r2SCAN+SOC gives Si$_{2}$GeSn in Imm2 a D(E) averaged from about 0.4 eV below to about 0.4 eV above E$_{F}$ of 0.051 states/eV per atom.

hybrid DFT (HSE06) gives the (001) surface of tantalum niobium oxide TaNb$_{2}$O$_{6}$ in P4$_{2}$/mnm (slab thickness = 17.5 Å) a calculated E$_{gap}$ of 0.0 eV.

WC predicts that the (100) surface of BeCN2 in I-4m2 (14.8 Å film) has a calculated lowest direct bandgap of 4.106 eV.

EAM (force field) gives Ni2CuAl in R-3m a K$_{0}$ of 76 GPa.

hybrid DFT (HSE06) predicts that the (110) surface of calcium platinum arsenide CaPtAs in Pmc2$_{1}$ (slab thickness = 3.9 Å) has a VBM depth below vacuum of 2.9 eV.

MS0 predicts that the palladium tin telluride PdSnTe$_{4}$ in P2/m has a D(E) averaged from about 0.4 eV below to about 0.4 eV above E$_{F}$ of 0.441 states/eV per atom.

hybrid DFT (HSE06) gives orthorhombic ZnGeN$_{2}$ in Pna2$_{1}$ a calculated E$_{gap}$ of 3.3 eV. Experimentally, it has a band gap of 3.3 eV (orthorhombic, direct).

HSE12 predicts that Mg6NiO8 in Fm-3m has a m$_{e}$* of 0.90 m_0.

r2SCAN+rVV10 gives the calcium aluminum nickel oxide Ca$_{8}$Al$_{11}$NiO$_{26}$ in P-4 a largest single-site spin moment (m$_{max}$) of 1.974 μ_B.

DFT (PBEsol) gives the point defect Al$_{\mathrm{Fe}}^{0}$ (next to 6 Fe) in intermetallic Nb$_{3}$Fe$_{7}$CoAl in P3m1 (supercell size: 36 atoms, reference: pure elements) (remark: not the ground state) a formation enthalpy of -0.4 eV.

BEEF-vdW predicts that the point defect As$_{\mathrm{Si}}$ (8-fold site) in barium palladium silicide BaPd$_{6}$Si$_{4}$ in P-6m2 (1 of 12 replaced) has a D(E) averaged from about 0.4 eV below to about 0.4 eV above E$_{F}$ of 0.442 states/eV per atom.

DFT (PBEsol) gives RbHgBiBr6 in P312 a Voigt–Reuss–Hill shear modulus of 3.66 GPa, a polycrystalline Young's modulus (Hill) of 9.86 GPa, a C$_{11}$ of 23.29 GPa, a C$_{12}$ of 13.77 GPa and a C$_{13}$ of 8.39 GPa.